Calculated properties

gaseous GeOCl2, name: dichlorooxogermanium
functional: ωB97M-V without VV10//ωB97X-D3(BJ)
remark: not checked against measurements
orientationally averaged static electronic polarizability: 8.91 Å3

gaseous Ru(CO)3(PF3), name: tricarbonyl(trifluorophosphine)ruthenium
functional: ωB97M-V without VV10//ωB97X-D3(BJ)
remark: not checked against measurements
orientationally averaged static electronic polarizability: 16.2 Å3

gaseous GeF4(NH3), name: amminetetrafluorogermanium
functional: ωB97M-V without VV10//ωB97X-D3(BJ)
remark: not checked against measurements
orientationally averaged static electronic polarizability: 5.96 Å3

gaseous Sb(CF3)Cl2, name: dichloro(trifluoromethyl)antimony
functional: ωB97M-V without VV10//ωB97X-D3(BJ)
remark: not checked against measurements
orientationally averaged static electronic polarizability: 12.5 Å3

gaseous MoH2Cl4, name: tetrachlorodihydridomolybdenum
functional: ωB97M-V without VV10//ωB97X-D3(BJ)
remark: not checked against measurements
orientationally averaged static electronic polarizability: 16.6 Å3

gaseous SnMe2(OMe), name: methoxodimethyltin
functional: ωB97M-V without VV10//ωB97X-D3(BJ)
remark: not checked against measurements
orientationally averaged static electronic polarizability: 13.4 Å3

gaseous Ni(O2CH), name: (formato)nickel
functional: ωB97M-V without VV10//ωB97X-D3(BJ)
remark: not checked against measurements
orientationally averaged static electronic polarizability: 6.16 Å3

gaseous GeF2, name: difluorogermylene
functional: ωB97M-V without VV10//ωB97X-D3(BJ)
remark: not checked against measurements
orientationally averaged static electronic polarizability: 4.38 Å3

gaseous OsH3, name: osmium trihydride
functional: ωB97M-V without VV10//ωB97X-D3(BJ)
remark: not checked against measurements
orientationally averaged static electronic polarizability: 6.40 Å3

gaseous AlCl(OH2), name: aquachloroaluminium
functional: ωB97M-V without VV10//ωB97X-D3(BJ)
remark: not checked against measurements
orientationally averaged static electronic polarizability: 9.77 Å3

gaseous CoCp(C2H4), name: (cyclopentadienyl)(ethylene)cobalt
functional: ωB97M-V without VV10//ωB97X-D3(BJ)
remark: not checked against measurements
orientationally averaged static electronic polarizability: 16.0 Å3

gaseous Hf(OiPr)3, name: triisopropoxohafnium
functional: ωB97M-V without VV10//ωB97X-D3(BJ)
remark: not checked against measurements
orientationally averaged static electronic polarizability: 26.8 Å3

gaseous Zn(SH), name: (sulfanyl)zinc
functional: ωB97M-V without VV10//ωB97X-D3(BJ)
remark: not checked against measurements
orientationally averaged static electronic polarizability: 8.93 Å3

gaseous Y(SiH3)3, name: tris(silyl)yttrium
functional: ωB97M-V without VV10//ωB97X-D3(BJ)
remark: not checked against measurements
orientationally averaged static electronic polarizability: 23.1 Å3

gaseous Si(NH3), name: amminesilicon
functional: ωB97M-V without VV10//ωB97X-D3(BJ)
remark: not checked against measurements
orientationally averaged static electronic polarizability: 9.84 Å3

gaseous GeMe2Br2, name: dibromodimethylgermane
functional: ωB97M-V without VV10//ωB97X-D3(BJ)
remark: not checked against measurements
orientationally averaged static electronic polarizability: 14.8 Å3